crystal  space group  case  method  remark  result
gas-phase DEA reaction PtBr(CO)2 + e⁻ → Pt(CO)2⁻ + Br  -  -  r²SCAN-D4//ωB97X-D3(BJ)  not checked against measurements  minimum energy thermochemically required for the reaction at 0 K 0.68 eV
gas-phase reaction RhCp(CO)(PF3) → RhCp(CO) + PF3  -  -  PBE0-D3(BJ)  not checked against measurements; a ground state's spin is unsure  DH_298 (bond dissociation enthalpy) 238.0 kJ mol⁻¹; entropy of reaction at 298 K and 1 bar 176 J/(mol K)
SiN(C(CH3)(NCH3))(CH3)* → Me-amd* + Si* on Ru(10-15)  -  Me-amd: N,N'-dimethylacetamidinate  rev-vdW-DF2  this method missed its lab check  activation energy from the adsorbed reactant 0.45 eV
polar orthorhombic (Pca21) Hf0.5Zr0.5O2 with Zn on 9.38% of the cation sites and compensating vacancies on 4.69% of the O sites  -  stress-free, one quasi-random Zr15Hf14Zn3O61 cell  DFT (PBEsol)  not checked against measurements  bulk modulus (Voigt–Reuss–Hill average) 189 GPa; polycrystalline shear modulus in the Hill approximation 82 GPa
wurtzite GaN  P63mc  Ge on Ga's site next to a vacancy of Ga, charge +1, spin 3/2, about C1 symmetry, nucleus: N with 3 Ga at 1.93 to 1.94 Å, with the most spin  PBEsol on HSE06 geometries  the ground state is unsure  isotropic hyperfine parameter A_iso of ¹⁴N 7.94 MHz; dipolar hyperfine coupling T of ¹⁴N (A∥ = A_iso + 2T) 10.4 MHz; ¹⁴N nuclear quadrupole coupling constant 2.90 MHz; spin-up minus spin-down electron count in the atom's Voronoi cell 0.704 electrons
adlayer of acac on Al-terminated θ-CuAl2(001)  -  1.46 nm² cell, acac: acetylacetonate  RPBE//rev-vdW-DF2  not checked against measurements  mean formation energy per adsorbate at 0.7 per nm², referenced to CH4(g), H2O(g) and H2(g) 4.67 eV
F/Mo(110)  -  weakest-bound of 3 F_ads per cell (5.3 nm⁻²), lowest-energy site, the rest coadsorbed  rev-vdW-DF2  -  lowest of three vibrational eigenfrequencies with only the F atom free to move 130 cm⁻¹; second lowest of the three F normal-mode frequencies in a rigid host 190 cm⁻¹; F vib. freq. (fixed host, max. of 3 modes) 366 cm⁻¹
reaction Ir(CH2CHCHCH2)(Cp)* + O* → Ir(cyclo[CCHCHCHCH])(CH2CHCHCH2)* + OH* on Ir(211)  -  -  rev-vdW-DF2  this method puts whole depositions too far uphill  reaction energy for separately adsorbed reactants and products -1.57 eV
amorphous InGaZnO4  -  In atom (bonded to 5 O; to 6 O without the defect; 3.52 Å from the defect) at interstitial H (charge -1; as H on metal; nearest metals Ga at 1.8 Å, In at 1.9 Å, Ga at 2.7 Å, Zn at 3.0 Å and In at 3.1 Å)  LAK on r²SCAN geometries  such values missed their lab check, which had only other elements; a learned potential made the glass; usually not the lowest form at this charge  ¹¹⁵In nuclear quadrupole coupling constant (C_Q) 291 MHz
α-cristobalite SiO2(101) at a single-silanol coverage of 4.9 groups/nm²  -  etch step (*O)3SiBr + HCl(g) → (*O)2SiBrCl + *OH (HCl breaking the Si-O back bond), supercell cross-section 1.63 nm²  HSE06-D3(BJ)//r²SCAN+rVV10  not checked against measurements  pre-reaction adsorption energy (negative = favorable) -0.35 eV; relative energy of the product (separated reactants = 0) 0.93 eV; reaction energy at the most favourable site found (product relative to separated reactants) 0.11 eV
the gas-phase dissociative ionization e⁻ + ZnMe(Me-amd) → Zn(Me-amd) + CH3⁺ + 2 e⁻  -  Me-amd: N,N'-dimethylacetamidinato  ωB97M-V//ωB97X-D3(BJ)  not checked against measurements  minimum energy thermochemically required for the reaction at 0 K 12.92 eV
CH3OH* → CH3O* + H* on the Si-terminated TaSi2(10-12) surface  -  -  harmonic transition-state theory on rev-vdW-DF2  this method missed its lab check on barriers; the surface itself rearranges  base-10 logarithm of the forward reaction rate constant in s⁻¹ at 200 °C 9.8; base-10 logarithm of the forward reaction rate constant in s⁻¹ at 300 °C 10.4; base-10 logarithm of the forward reaction rate constant in s⁻¹ at 400 °C 10.8; log10 of the reverse reaction rate per site in s⁻¹ at unit coverages and 300 °C -0.1; log10 of the reaction probability per gas-surface collision at 300 °C -1.3